According to r2SCAN, La15Mg4Al (P4/mmm) has a resistivity times mean free path along worst axis of 29.1 ×10⁻¹⁶ Ω m².
According to r²SCAN+rVV10, monoclinic Fe1 Nb3 Se10 (Pm, no. 6) has a resistivity times mean free path along worst axis of 504 ×10⁻¹⁶ Ω m² and a spin polarisation of current of 18 %.
According to r2SCAN, tetragonal La2 Ni4 P3 Sn1 (P-4m2, no. 115) has a resistivity times mean free path along worst axis of 27.5 ×10⁻¹⁶ Ω m².
At the r2SCAN level, LaScIr2Al (I-4m2) shows a resistivity times mean free path along worst axis of 17.4 ×10⁻¹⁶ Ω m².
According to r2SCAN, orthorhombic Dy1 Ru1 Si1 (Pnma, no. 62) has a resistivity times mean free path along worst axis of 29.1 ×10⁻¹⁶ Ω m².
According to r2SCAN, DyMg2Cu9 (P63/mmc) has a resistivity times mean free path along worst axis of 21.2 ×10⁻¹⁶ Ω m².
At the r2SCAN level, Y2Pd3AuGe4 (P-4m2) shows a resistivity times mean free path along worst axis of 16.4 ×10⁻¹⁶ Ω m².
According to r2SCAN, Sc4InSiN2 (P-6m2) has a resistivity times mean free path along worst axis of 125 ×10⁻¹⁶ Ω m².
According to r2SCAN, ScV5Ru6 (Cmmm) has a resistivity times mean free path along worst axis of 16.8 ×10⁻¹⁶ Ω m² and a spin polarisation of current of -24 %.
According to r2SCAN, tetragonal Au2 Ba1 Ca1 In1 (I-4m2, no. 119) has a resistivity times mean free path along worst axis of 26.5 ×10⁻¹⁶ Ω m².
At the r2SCAN level, tetragonal Cu1 Ni3 Si4 Y2 (P-4m2, no. 115) shows a resistivity times mean free path along worst axis of 18.1 ×10⁻¹⁶ Ω m².
At the r2SCAN level, trigonal In2 Ti3 V1 (P-3m1, no. 164) shows a resistivity times mean free path along worst axis of 30.2 ×10⁻¹⁶ Ω m² and a spin polarisation of current of -58 %.
At the r2SCAN level, orthorhombic Ag1 O6 Pd3 (Cmmm, no. 65) shows a resistivity times mean free path along worst axis of 62.8 ×10⁻¹⁶ Ω m² and a spin polarisation of current of -56 %.
At the r2SCAN level, orthorhombic Ni1 Pt1 Ru1 Ta1 (Pmmm, no. 47) shows a resistivity times mean free path along worst axis of 24.3 ×10⁻¹⁶ Ω m² and a spin polarisation of current of -28 %.
According to r2SCAN, orthorhombic Ag3 Sc2 Sn3 (Pmmm, no. 47) has a resistivity times mean free path along worst axis of 23.8 ×10⁻¹⁶ Ω m².
According to r²SCAN+rVV10, tetragonal Ba1 F1 Ga1 Sb1 (P4/nmm, no. 129) has a resistivity times mean free path along worst axis of 186 ×10⁻¹⁶ Ω m².
At the r2SCAN level, tetragonal Cu2 Pr1 Sn2 (P4/nmm, no. 129) shows a resistivity times mean free path along worst axis of 24.7 ×10⁻¹⁶ Ω m².
According to r2SCAN, orthorhombic Ga9 Pd2 Sc3 (Immm, no. 71) has a resistivity times mean free path along worst axis of 46.7 ×10⁻¹⁶ Ω m².
According to r²SCAN+rVV10, BaRh2Sb (R-3m) has a resistivity times mean free path along worst axis of 75.1 ×10⁻¹⁶ Ω m².
According to r2SCAN, orthorhombic Ir2 La7 Sn2 (Imm2, no. 44) has a resistivity times mean free path along worst axis of 63.8 ×10⁻¹⁶ Ω m² and a spin polarisation of current of 7 %.
At the r2SCAN level, NdCrOSe2 (C2/m) shows a resistivity times mean free path along worst axis of 350 ×10⁻¹⁶ Ω m².
At the r2SCAN level, monoclinic Ag2 La6 Ru1 (P21/c, no. 14) shows a resistivity times mean free path along worst axis of 39.7 ×10⁻¹⁶ Ω m² and a spin polarisation of current of -7 %.
At the r2SCAN level, tetragonal Au1 Rh2 Zr1 (P4/mmm, no. 123) shows a resistivity times mean free path along worst axis of 15.5 ×10⁻¹⁶ Ω m² and a spin polarisation of current of -19 %.
At the r2SCAN level, triclinic S12 Ti7 (P-1, no. 2) shows a resistivity times mean free path along worst axis of 267 ×10⁻¹⁶ Ω m².
According to r2SCAN, ScCu9In2 (R-3m) has a resistivity times mean free path along worst axis of 13.2 ×10⁻¹⁶ Ω m².
According to r2SCAN, BaIn3 (P63/mmc) has a resistivity times mean free path along worst axis of 30.0 ×10⁻¹⁶ Ω m².
According to r2SCAN, monoclinic Ca3 Ga4 Rh2 (C2/m, no. 12) has a resistivity times mean free path along worst axis of 59.3 ×10⁻¹⁶ Ω m².
At the r2SCAN level, orthorhombic Cu3 Ga1 Zn4 (Pmma, no. 51) shows a resistivity times mean free path along worst axis of 12.0 ×10⁻¹⁶ Ω m².
According to r2SCAN, orthorhombic As2 Si2 Ti5 (Cmce, no. 64) has a resistivity times mean free path along worst axis of 53.0 ×10⁻¹⁶ Ω m².
At the r2SCAN level, YMg2Au3 (P-3m1) shows a resistivity times mean free path along worst axis of 20.9 ×10⁻¹⁶ Ω m².
At the r2SCAN level, orthorhombic Co2 Ga1 Y1 (Pmma, no. 51) shows a resistivity times mean free path along worst axis of 77.1 ×10⁻¹⁶ Ω m².
At the r2SCAN level, monoclinic Co1 La1 Mg3 (P21/m, no. 11) shows a resistivity times mean free path along worst axis of 46.1 ×10⁻¹⁶ Ω m².